Calculated properties

According to HSE, a neutral Ni vacancy in Ni3Ge in P63/mmc (24-atom cell, Ni-rich) (remark: doubtful: it includes the strain energy of another functional's geometry) has a defect formation energy of 0.89 eV.
At the AM05 level, a neutral Te vacancy in LaTeO4F in C2/m (28-atom cell, from the pure elements) (remark: doubtful: it includes the strain energy of another functional's geometry) shows a defect formation energy of 5.15 eV.
According to GGA-PBEsol, a neutral vacancy on the silicon sublattice (site 4 of 4) in TiNi$_{3}$Si$_{4}$ in #26 (32-atom supercell, referenced to the pure elements) has a defect formation energy of 2.01 eV.
At the HSE level, a neutral vacancy on the magnesium sublattice in Mg$_{4}$As$_{3}$ in #220 (56-atom cell, Mg-rich growth conditions) (remark: doubtful: it includes the strain energy of another functional's geometry) shows a defect formation energy of 2.54 eV.
At the N12 level, a neutral vacancy on the tantalum sublattice (site 5 of 7) in ordered Ta$_{0.8125}$Nb$_{0.1875}$ in #38 (32-atom cell, Nb-rich growth conditions) (remark: doubtful: it includes the strain energy of another functional's geometry) shows a defect formation energy of 3.22 eV.
At the HSE level, a neutral gold-on-platinum antisite defect (site 1 of 2) in Pt$_{4}$AuZn$_{10}$ in #12 (45-atom supercell, referenced to the pure elements) (remark: doubtful: it includes the strain energy of another functional's geometry) shows a defect formation energy of 0.91 eV.
At the rev-vdW-DF2 level, a neutral nitrogen interstitial in Ti$_{6}$VSb$_{2}$ in #189 (27-atom supercell, referenced to the pure elements) (remark: doubtful: it includes the strain energy of another functional's geometry) shows a defect formation energy of -2.92 eV.
At the vdW-DF-cx level, a neutral H interstitial in Ca2Ir4ZnGa3 in P-4m2 (40-atom cell, from the pure elements) (remark: doubtful: it includes the strain energy of another functional's geometry) shows a defect formation energy of -0.27 eV.
At the revTPSS level, a neutral selenium-on-sulfur antisite defect (site 2 of 3) in Pb$_{7}$SnS$_{4}$Se$_{4}$ in #10 (32-atom supercell, referenced to the pure elements) shows a defect formation energy of -0.11 eV.
At the DFT-LDA level, a neutral hydrogen interstitial in ordered In$_{0.125}$Ga$_{0.875}$As in #6 (32-atom supercell, referenced to the pure elements) (remark: doubtful: it includes the strain energy of another functional's geometry) shows a defect formation energy of 1.25 eV.
According to HSE, a neutral scandium-on-iridium antisite defect in ScIrBi in #216 (24-atom supercell, referenced to the pure elements) (remark: doubtful: it includes the strain energy of another functional's geometry) has a defect formation energy of 2.19 eV.
According to DFT-LDA, a neutral Cd interstitial in CdO in P63mc (32-atom cell, O-rich) (remark: doubtful: it includes the strain energy of another functional's geometry) has a defect formation energy of 3.69 eV.